Computed values

1. amorphous Ga-Zn oxide (Ga:Zn = 1:5), Zn atom (bonded to 4 O; 3.46 Å from the defect) at an O vacancy (charge 0; the missing O was bonded to 4 Zn; nearest metals Zn at 1.3 Å, Zn at 1.7 Å, Zn at 1.8 Å, Zn at 2.9 Å and Zn at 3.5 Å): HSE06 on r2SCAN geometries (remark: such values missed their lab check; a learned potential made the glass) ⁶⁷Zn quadrupole coupling C_Q (eQV_zz/h) 12.9 MHz
2. zincblende ZnSe (F-43m), vacancy-N pair (VSe–NSe), charge +1, Cs symmetry, local vibrational mode: the 3rd highest of 4, mainly a stretch of Zn-N: RPBE at r2SCAN's lattice (remark: the structure may be metastable in r2SCAN) harmonic frequency calculated in the 64-atom host supercell with one k-point 490 cm⁻¹
3. Cl transfer to the surface (AlCl3* → AlCl2* + Cl*) on the Al-terminated Al3Ta(110) slab with a preadsorbed Br layer of 7.2 atoms nm⁻², 1.4 nm² cell: harmonic transition-state theory on r2SCAN+rVV10//rev-vdW-DF2 (remark: the same calculation in rev-vdW-DF2 missed its lab check on clean surfaces' barriers; the layer has a lower arrangement that the search missed; the surface itself rearranges; may include a further rebuilding of the surface; any barrier to entering the layer is left out; may be too fast, as any rise to the separated fragments isn't counted) base-10 logarithm of the reaction probability per incident gas molecule at 300 °C, if not blocked by the layer -2.0
4. interstitial O in amorphous In-Ga-Zn oxide (In:Ga:Zn = 2:1:3), charge -2, as an oxide ion, with O bonded to Ga at 2.00 Å, In at 2.16 Å, In at 2.22 Å, Zn at 2.40 Å, In at 2.50 Å: r2SCAN meta-GGA (remark: a learned potential made the glass; a lower form exists) highest local vibrational mode frequency of the defect (harmonic, frozen host) 535 cm⁻¹, AIM charge q(O) of that atom -1.32 e
5. H interstitial close to the Si(110)/SiO2 interface, 3.0 Å into the amorphous SiO2 from interface 2, bonded to 1 O at charge +1, bonded to 1 Si at charge -1: r2SCAN meta-GGA (remark: one site in one model; one charge is only metastable; its depth differs with its charge; the same calculation in HSE06 missed its lab check) trap energy E_T − E_V for the +1/-1 transition, referenced to the Si valence band 0.95 eV
6. m-ZrO2, Y-Cl pair (YZr–ClO), charge +1, spin 1/2, on the O site with 3 Zr at a mean 2.09 Å, about C1 symmetry, nucleus: Cl with 2 O at 2.37 to 2.70 Å, 3 Zr at 2.47 to 3.03 Å and 1 Y at 2.74 Å, part of the defect, 2.37 Å from the atom with the most spin: PBEsol on HSE06 geometries (remark: this charge is never the stable one; the sign means little, as η is near 1) C_Q(³⁵Cl) -21.8 MHz
7. wurtzite GaN (P63mc), Al on Ga's site next to Sn on Ga's site, charge +1, atom: Sn with 4 N at 2.04 to 2.05 Å, part of the defect: r2SCAN meta-GGA ground-state q_Bader(Sn) 2.00 e
8. a-InGaZnO (In:Ga:Zn = 3:1:1), In atom (bonded to 5 O; to 6 O without the defect; 2.63 Å from the defect) at an O vacancy holding two H (charge +2; as one H on metal and a hydroxyl; the missing O was bonded to 4 In; nearest metals In at 2.1 Å, In at 2.5 Å, In at 2.6 Å, In at 3.1 Å and In at 3.7 Å): LAK on r2SCAN geometries (remark: such values missed their lab check, which had only other elements; a learned potential made the glass) ¹¹⁵In quadrupolar coupling constant C_Q 129 MHz
9. complexation reaction [Ag(C3H4N2)(OH)] + C3H3N2⁻ → [Ag(C3H3N2)2]⁻ + H2O in water, ligand, in any protonation state: pyrazole: PBE0-D3(BJ)/SMD//B3LYP-D4 with 12 explicit outer waters (remark: the same calculation in ωB97M-V/SMD missed its lab check; the method's mean absolute error on like measurements is 3.3 log units) log10 of the stability constant at 25 °C 5.7
10. gas-phase protolysis SiH(N(CH3)2)3 + HBr → SiBr(N(CH3)2)3 + H2: transition-state theory with Eckart tunneling on ωB97M-V//ωB97X-D3(BJ) (remark: this method missed its lab check on rates) log10 of the reaction efficiency k/k_coll at 100 °C in the high-pressure limit -17.5, log10 of the reaction efficiency k/k_coll at 200 °C in the high-pressure limit -14.6, log10 of the reaction efficiency k/k_coll at 300 °C in the high-pressure limit -12.7, log10 of the reaction efficiency k/k_coll at 400 °C in the high-pressure limit -11.3
11. a-InGaZnO (In:Ga:Zn = 1:3:6), Zn atom (with a share of the trapped electrons; neighbours O at 1.94, 1.98 and 1.99 Å; nearest metal Zn at 2.39 Å; 3.46 Å from the defect) at interstitial H (charge -1; as a hydroxyl; nearest metals Zn at 2.2 Å, Zn at 2.4 Å, Ga at 2.4 Å, Zn at 2.7 Å and Zn at 2.8 Å): LAK on r2SCAN geometries (remark: such values missed their lab check; a learned potential made the glass; metals trap two of the electrons, and in HSE06 such forms are almost never as stable as charge +1; includes a lasting rearrangement of the glass; the sign means little, as η is near 1) ⁶⁷Zn quadrupole coupling C_Q (eQV_zz/h) 8.9 MHz, asymmetry η_Q of the quadrupole coupling tensor 0.79
12. Si(100)-(2×1):H,NH2 with one of each on every dimer and all NH2 along the same edge of the row, surface N atom (bonded to 2 H and Si, and to Ta of the adsorbate; donating an H bond to N; 0.1 Å below the adsorbate-free surface's top heavy atom) beside intact adsorbed TaCl5, coverage 0.85 per nm²: HSE06 ΔSCF on r2SCAN+rVV10 geometries (remark: its lab check passed, but had no case like this) N 1s BE (vs. E_vac of the adsorbate-free surface, one-point calibration to experiment) 403.31 eV
13. one Sc atom on substrate-free monolayer 1H-MoTe2 with one vacant Mo site: RPBE on r2SCAN+rVV10 geometries (remark: the same calculation in r2SCAN+rVV10 missed its lab check) E_b at the lowest-energy site, relative to the free atom (positive = bound) 7.79 eV, energy of the transition state for crossing the sheet, with the free atom as zero -3.45 eV, energy change from an adatom on the pristine sheet to the most stable site -6.61 eV, ΔE_TS for passing through the sheet (ref. adatom on pristine sheet) -2.26 eV
14. solid Nb2(OiPr)8(OMe)2, molecular crystal, space group P-1, 1 formula unit per primitive cell, hypothetical packing copied from the Ta analogue: r2SCAN+rVV10//rev-vdW-DF2 (remark: the same calculation in rev-vdW-DF2 missed its lab check on differences between like compounds; melting and decomposition are ignored; a very soft mode may overstate the entropy and pressure) log₁₀[p_vap(25 °C)/Pa] -5.4, log₁₀[p_vap(75 °C)/Pa] -1.7, log₁₀[p_vap(125 °C)/Pa] 1.0, log₁₀[p_vap(175 °C)/Pa] 3.1, sublimation temperature at 1 Torr vapor pressure 423 K
15. amorphous In-Ga-Zn oxide (In:Ga:Zn = 2:1:1), O atom (bonded to 2 In and 2 Zn at 1.91 to 2.33 Å), defect-free, quenched sample 8: r2SCAN meta-GGA (remark: such values missed their lab check; a learned potential made the glass) nuclear quadrupole coupling constant C_Q of ¹⁷O 3.21 MHz, asymmetry η_Q of the quadrupole coupling tensor 0.69
16. a-InGaZnO (In:Ga:Zn = 2:1:2), H atom (neighbours Zn at 1.65 Å (which has 3 O), Zn at 1.67 Å (3 O); nearest O at 2.63 and 2.78 Å) at an O vacancy holding one H (charge +1; as H on metal; the missing O was bonded to 1 Ga and 3 Zn; nearest metals Zn at 2.0 Å, Zn at 2.2 Å, Ga at 2.3 Å, Zn at 2.7 Å and Zn at 3.3 Å): LAK on r2SCAN geometries (remark: such values missed their lab check, which had only other elements; a learned potential made the glass) ²H QCC (C_Q) 0.080 MHz, asymmetry η_Q of the quadrupole coupling tensor 0.23
17. IrSi (Pnma), vacancy-assisted La migration, on Si's site, paired with a vacancy of Si, axes b < a < c, rich limits set by the pure elements or spontaneous vacancies, ignoring other compounds: RPBE on r2SCAN geometries (remark: the same calculation in r2SCAN missed its lab check; may not be converged with the cell's size; an upper bound; diffusion in real samples may be far faster) activation energy for diffusion including vacancy formation in the iridium-rich limit 1.56 eV, activation energy for diffusion including vacancy formation in the silicon-rich limit 2.88 eV
18. atomic B adsorbed on Mo(321) precovered with 16.2 B per nm², 1.11 nm² cell: r2SCAN+rVV10//rev-vdW-DF2 (remark: the same calculation in rev-vdW-DF2 missed its lab check on clean surfaces; the search may have missed a lower arrangement of the layer) reaction energy of formation from gaseous BH3 and gaseous H2 -1.09 eV, adsorption energy difference from the bare surface (positive if weaker) 0.34 eV
19. short-circuited Ru(0001)/wurtzite Al0.67Sc0.33N(0001)/Ru(0001) capacitor, 8 cation planes thick, ordered alloy with zigzag chains of the rarer cation, hcp Ru strained to fit the film, abrupt single-domain model, polarized from bottom to top, with one N moved from the film's outermost layer into the electrode at the bottom interface, one per 83 Å², neutral cell: r2SCAN+rVV10 (remark: not checked against measurements) total-energy change for uptake of that nitrogen atom by the electrode 3.24 eV, number of electrons donated by the defect to the bottom electrode's own atoms (Bader analysis) 0.60, defect-induced Bader electron gain of the top electrode's own atoms -0.01, Bader charge of the displaced N -0.99 e, depth of the moved N beyond the electrode's interfacial metal plane 0.74 angstrom
20. a-InGaZnO (In:Ga:Zn = 2:3:1), H atom (neighbours Ga at 1.62 Å (which has 3 O), Ga at 1.98 Å (4 O); nearest O at 2.58 and 2.62 Å) at an O vacancy holding one H (charge 0; as H on metal; the missing O was bonded to 1 In and 2 Ga; nearest metals Ga at 1.8 Å, Ga at 2.0 Å, In at 2.5 Å, In at 2.6 Å and Ga at 3.5 Å): HSE06 on r2SCAN geometries (remark: not checked against measurements; a learned potential made the glass; it may ionize in a larger cell; this form is never the stable one in HSE06) one-third of the trace of the ¹H hyperfine tensor 13.4 MHz, ¹H A-tensor principal value (smallest by absolute value) 10.4 MHz, A_mid(¹H) (hyperfine principal value of intermediate magnitude) 10.7 MHz, ¹H hyperfine interaction along the principal axis of strongest coupling 19.0 MHz
21. amorphous gallium-zinc oxide (1:2 Ga:Zn), O atom (neighbours Ga at 1.84 Å (which has 4 O), Ga at 1.89 Å (4 O), Ga at 1.90 Å (4 O)), defect-free, quenched sample 2, 1 eV broadening, energy scale calibrated to ZnO's measured peak: LAK with a full core hole on r2SCAN geometries (remark: such values missed their lab check; a learned potential made the glass) oxygen K-edge photoabsorption onset (defined by σ reaching 0.25 Mb) 533.21 eV, O K-edge XAS centroid (528–548 eV) 538.77 eV, energy position of peak 1 of 2 in the O K-edge X-ray absorption near-edge structure 535.2 eV, O K-edge NEXAFS peak energy (2nd peak out of 2) 537.6 eV
22. solid Co(tBu-amd)2, molecular crystal, space group Aea2, 2 formula units per primitive cell: PBE0-D4//rev-vdW-DF2 (remark: the same calculation in rev-vdW-DF2 missed its lab check on differences between like compounds; melting and decomposition are ignored; this method overstates metal-organics' vapor pressures, on average over tenfold; a very soft mode may overstate the entropy and pressure) log₁₀[p_vap(50 °C)/Pa] 3.8, log₁₀[p_vap(100 °C)/Pa] 5.9, log₁₀[p_vap(150 °C)/Pa] 7.5
23. reaction CH3C(O)OOH + SiF(OH)2(CH3) → CH3COOH + SiF(OH)2(OCH3) in aqueous solution, undissociated molecules at 1 mol/L in pure water, no explicit solvent: r2SCAN-D4/SMD//B3LYP-D4 (remark: checked against only a few measurements) reaction free energy at 25 °C -312.1 kJ mol⁻¹
24. the reactant complex of the gas-phase protolysis WCl3F2 + HF → WCl2F3 + HCl, doublet: PW6B95-D3(BJ)//ωB97X-D3(BJ) (remark: not checked against measurements; strong spin-orbit coupling is left out) H_rel (298 K, separated reactants as zero) -43.2 kJ mol⁻¹
25. Br-modified Al(110) (2.2 Br nm⁻² added to the bare surface), recoil ejection of AlBr from the surface, kick along the outward normal to the group AlBr as a whole, which has 7 Al-Al bonds to the surface and whose Al lies 2.31 Å below the highest atom, 0.90 nm² cell at 0 K, one trajectory after a recoil of 2.786 eV: r2SCAN molecular dynamics spin magnetic moment within the atom-centered spheres of the AlBr at 23.44 fs into the trajectory 0.00 μB, spin magnetic moment within the atom-centered spheres of the AlBr at 50.71 fs into the trajectory 0.00 μB, spin magnetic moment within the atom-centered spheres of the AlBr at 81.88 fs into the trajectory 0.00 μB, spin magnetic moment within the atom-centered spheres of the AlBr at 120.84 fs into the trajectory 0.00 μB, spin magnetic moment within the atom-centered spheres of the AlBr at 167.59 fs into the trajectory 0.00 μB, spin magnetic moment within the atom-centered spheres of the AlBr at 233.82 fs into the trajectory 0.00 μB
26. excess Sn atom in non-crystalline Mo2C, relaxed from the largest voids, mean over sites: PBEsol on r2SCAN geometries (remark: the same calculation in r2SCAN missed its lab check; a learned potential made the glass; single hops understate the barrier to diffusion) energy barrier of the most facile single hop 1.98 eV, solution energy at the saddle point of the lowest-barrier hop, relative to bulk Sn 3.97 eV
27. amorphous gallium-zinc oxide (2:1 Ga:Zn), O atom (neighbours Ga at 1.80 Å (which has 4 O), Zn at 2.03 Å (4 O), Zn at 2.06 Å (5 O), Zn at 2.14 Å (4 O)), defect-free, quenched sample 2, 1 eV broadening, energy scale calibrated to ZnO's measured peak: LAK with a full core hole on r2SCAN geometries (remark: not checked against measurements; a learned potential made the glass) O K-edge absorption intensity at the top of peak 1 of 3 (as a cross section) 0.97 Mb, cross section at the 2nd of 3 maxima in the O K-edge NEXAFS 0.92 Mb, O K-edge XANES intensity at the top of peak 3 of 3 (as a cross section) 0.39 Mb
28. ZnGaInO4 (P2/m), vacancy-Ga pair (VIn–GaZn), with its cations ordered, on the In site with 6 O neighbours at a mean 2.19 Å, net spin 1 μB at charge -1 and 0 μB at charge -2: HISS + one-dimensional multiphonon theory with HSE06 coupling (remark: such values missed their lab check badly, and real capture can be far faster) direct MPE electron capture cross section at 300 K (initial charge -1) 1.2e-18 cm²
29. low-cristobalite SiO2(101) carrying 4.9 single (Q³) SiOH groups per 100 Å², reaction O-AlMe2* + H2 → O-AlHMe* + CH4 (co-reactant's ligand exchange; following O-H* + AlMe3 → O-AlMe2* + CH4; the grafted Al is bonded to one O and one OH of the surface), 1.63 nm² cell: HSE06-D3(BJ)//r2SCAN+rVV10 (remark: r2SCAN+rVV10 missed its lab check on barriers; includes a rearrangement after desorption) maximum rise in energy from any state to a later one on the full reaction and desorption profile 1.69 eV
30. GaAs (F-43m), nickel on the gallium sublattice at the Ga core of an undissociated 60° perfect dislocation, Burgers vector 1/2⟨110⟩, line along ⟨110⟩, glide plane (111), core structure: glide set, with a 5/7 ring and a single period, one defect per 16.0 Å of line: r2SCAN meta-GGA (remark: not checked against measurements; includes the potential of a charged line, which depends on the cell) ε(0/-1) − E_VBM,bulk at the core 0.49 eV
31. transition state of the gas-phase protolysis Ru(CH3)Cp(CO)2 + CH3CH2OH → Ru(CH3CH2O)Cp(CO)2 + CH4, singlet path: ωB97X-D3(BJ) imag. freq. (abs. value) 1029 cm⁻¹, d(Ru–H) of the additional bond between the reactants 1.88 angstrom, Mayer bond order of the additional Ru–H bond between the two reactants 0.18, overall charge on the first reactant's atoms by Hirshfeld (stockholder) partitioning 0.20 e
32. H interstitial in amorphous In-Si-O (In:Si = 14:1), charge -1, as a hydroxyl whose O is bonded to In at 2.12 Å, In at 2.29 Å, In at 2.31 Å, with the next O 1.56 Å from H: r2SCAN meta-GGA (remark: a learned potential made the glass; this method's wavenumbers just missed their lab check) harmonic ν(O-H) 2893 cm⁻¹, R_O-H 1.003 angstrom, Bader charge of H 0.62 e